We ran DD-PBE0 on HSE06 geometries on the S_P-V_P complex in indium(III) phosphide (InP) (charge +1, spin 1/2, about C1 symmetry, nucleus: P with 4 In at 2.54 to 2.58 Å, 6.43 Å from the atom with the most spin) (remark: this charge is never the stable one) and found that its integrated spin magnetization in the atom's Voronoi volume is 0.052 electrons.
When the Si_Zr-Ta_Zr complex in m-zirconium oxide (charge 0, spin 1/2, about C1 symmetry, nucleus: Ta with 7 O at 1.95 to 2.27 Å, part of the defect, 3.74 Å from the atom with the most spin) is calculated with PBEsol on HSE06 geometries (remark: transition-metal guests' couplings missed their lab check; this charge is never the stable one; the PAW potential made test molecules' isotropic parts too large; the isotropic part lacks core polarization), the A_iso(¹⁸¹Ta) is -9.08 MHz.
When a surface O atom (bonded to H and Al, and to Ga of the adsorbate; donating an H bond to O; level with the adsorbate-free surface's top heavy atom) beside intact adsorbed GaMe3 on (10-10)-oriented AlN whose outermost Al atoms each carry one OH and whose outermost N atoms each carry one H (adsorbed at an areal density of 1.08/nm²) is calculated with r2SCAN on r2SCAN+rVV10 geometries (remark: the surface is metastable, as it has a lower form), the Bader charge on O in the ground state is -1.49 e and the Bader charge on core-ionised O, counting the hole's positive charge is -0.90 e.
When V_O + H near the interface of m-HfO2(001) on amorphous SiO2 (defect depth 0.8 Å from interface 2, host m-HfO2) is calculated with r2SCAN (remark: one site in one model; the defect moves or rebonds away from this site; the passivant doesn't stay bonded at the defect; includes a wider rearrangement of the stack; its depth differs with its charge; not checked against measurements), the binding energy (positive if bound) relative to a free H atom (Fermi level at the VBM of monoclinic HfO2) is 4.45 eV.
We ran r2SCAN+rVV10 on the etch step *RuF2 + *F → RuF3(g) (the Ru is an adatom, and takes F from the terrace) on RuAl(110), terrace coverage 4.0 F/nm² (1.00 nm² surface cell) (remark: r2SCAN+rVV10's magnetism here may be an artefact) and found that its Ru-F separation at the saddle point (bond formed in the reaction) is 2.42 Å, its Al-F separation at the saddle point (bond broken in the reaction) is 2.55 Å, its Ru-F separation at the saddle point (bond broken in the reaction) is 4.10 Å and its minimum possible magnitude of the TS imaginary frequency is 172 cm-1.
We ran collision-limit rate theory on r2SCAN-D4//ωB97X-D3(BJ) on the gas-phase conversion of WH3Br2 to WH4Br via protonolysis by H2 with release of HBr (remark: the same calculation in ωB97M-V missed its lab check on rates; no saddle was found, and the real rate may be far lower; strong spin-orbit coupling is left out) and found that its decadic logarithm of an upper limit on the reaction rate constant in cm³ per molecule per second at 100 °C in the high-pressure limit is -29.4, its decadic logarithm of an upper limit on the reaction rate constant in cm³ per molecule per second at 200 °C in the high-pressure limit is -24.8, its decadic logarithm of an upper limit on the reaction rate constant in cm³ per molecule per second at 300 °C in the high-pressure limit is -21.8 and its decadic logarithm of an upper limit on the reaction rate constant in cm³ per molecule per second at 400 °C in the high-pressure limit is -19.7.
When a surface Si atom (bonded to 3 N, and to F of the adsorbate; 0.2 Å below the adsorbate-free surface's top heavy atom; one of 3 alike) beside reacted ClF3 (split into Cl (on N) and 3 × F (on Si)) on bare β-Si3N4 (0001) surface (adsorbed at an areal density of 0.67/nm²) is calculated with r2SCAN on r2SCAN+rVV10 geometries (remark: the surface is metastable, as it has a lower form; other products may be lower), the Bader charge on Si in the ground state is 3.12 e, the Bader charge on core-ionised Si, counting the hole's positive charge is 3.14 e and the initial-state ΔBE(Si 2p3/2) range across like atoms (max − min) is 0.29 eV.
We ran HSE06 at r2SCAN's lattice on the Mn_Ga-S_N complex in gallium(III) nitride (GaN) (charge state +1, Cs symmetry) and found that its average distance between the defect S atom and 3 neighboring Ga atoms is 2.244 Å.
We ran HISS on the Al_Ga-Li_Zn complex in indium gallium zinc oxide (InGaZnO4) (P2/m) (no cation disorder, net spin moment per supercell 2 μB in charge state +1 and 1 μB in charge state 0) (remark: the pair isn't bound at some charges) and found that its generalized coordinate change ΔQ, charge states +1/0 is 2.99 amu^½ Å and its maximum displacement of any atom between the q = +1 and q = 0 geometries is 0.17 Å.
We ran PBEsol on HSE06 geometries on the La_Hf-Cu_i complex in monoclinic hafnium dioxide (P21/c) (charge -1, spin 1/2, about C1 symmetry, nucleus: Hf with 7 O at 2.10 to 2.26 Å and 1 Cu at 2.69 Å, 2.69 Å from the atom with the most spin) (remark: hardly checked against measurements for such a metal; this charge is never the stable one; the orbital term is left out, and may be large; the isotropic part lacks core polarization) and found that its A_iso(¹⁷⁷Hf) is 0.88 MHz and its ¹⁷⁷Hf dipolar HFC A_dip (A∥ = A_iso + 2A_dip) is 3.33 MHz.
When WCl5 on fluorinated rutile TiO2(110) (5.2 terminal F and 5.2 bridging F per nm²) (adsorbed as the whole molecule, 0.87 per square nanometre) is calculated with HSE06-D3//r2SCAN+rVV10 (remark: not checked against measurements; the program warned about an electronic state; a self-trapped state could be lower; the gap nearly closes, so it's sensitive to the cell and method; depends on the slab's thickness; the surface is metastable, as it has a lower form), the ΔE_ads (negative means binding) is -0.97 eV.
We ran HSE06 on the Be_C-Be_C complex in diamond (carbon) (charge 0, spin 1, about C3v symmetry, nucleus: C with 4 C at 1.52 to 1.55 Å, 1.52 Å from the atom with the most spin, mean of 6 alike) and found that its A_iso(¹³C) is -2.48 MHz, its anisotropic ¹³C HFC A_aniso (A∥ = A_iso + 2A_aniso) is 1.68 MHz, its integrated spin magnetization in the atom's Voronoi volume is 0.018 electrons and its l = 1 component of the spin population in the atom's PAW sphere is 0.010 electrons.
We ran transition-state theory on HSE06-D3(BJ)//r2SCAN+rVV10 with a CCSD(T) cluster correction on the etch step (*Si)3CH + CH3(g) → (*Si)3C• + CH4(g) (CH3• taking H) on 4H-SiC(000-1), with one H on each top C atom (0.98 nm² cell) (remark: this method missed its lab check on barriers; on the hexagonally stacked one of this polytype's two terraces; semilocal DFT tends to lower or remove radicals' barriers) and found that its log10(r/s⁻¹) for barrier crossing per vacant site from the gas at 1 Torr and 25 °C is -1.7, its log10(r/s⁻¹) for barrier crossing per vacant site from the gas at 1 Torr and 250 °C is 0.7, its log10(r/s⁻¹) for barrier crossing per vacant site from the gas at 1 Torr and 600 °C is 2.2 and its log₁₀ of the surface reaction rate constant k (s⁻¹) from the adsorbed state at 25 °C is 3.9.
We ran HSE06 on Mg on B's site next to Si on B's site in h-BN (P63/mmc) (at the measured lattice, charge +1, spin 1/2, about C1 symmetry, nucleus: N with 2 B at 1.43 to 1.44 Å and 1 Mg at 2.00 Å, with the most spin) and found that its smallest-magnitude principal value of the ¹⁴N hyperfine tensor is 8.97 MHz, its principal component of A(¹⁴N) with the second-largest magnitude is 10.8 MHz, its largest-magnitude principal component of the nitrogen-14 hyperfine interaction is 115 MHz and its core-polarization correction to the ¹⁴N Fermi-contact hyperfine coupling is -34.7 MHz.
When Zr(NMe2)4 adsorbed on Si(100)-(2×1), with one NH2 and one H on each dimer, and every NH2 on the same side of the row (adsorbed as the whole molecule, 0.85 per square nanometre) is calculated with HSE06-D3//r2SCAN+rVV10 (remark: not checked against measurements), the ΔE_ads (negative means binding) is -1.03 eV.
When the formation of H* and I* from HI* on Si-terminated tetragonal WSi2(112) precovered with 14.5 × 10¹⁴ O atoms/cm² (surface cell area 1.24 nm²) is calculated with harmonic transition-state theory on optB88-vdW//rev-vdW-DF2 (remark: the same calculation in rev-vdW-DF2 missed its lab check on clean surfaces' barriers; the layer has a lower arrangement that the search missed; the barrier may be too high, as the path starts above the reactants' lowest state; the surface itself rearranges; the layer rearranges into a higher form than its reference, and a lower one may exist; may include a further rebuilding of the surface), the log10 of the reactive sticking coefficient at 300 °C, neglecting site blocking by the layer is -17.2.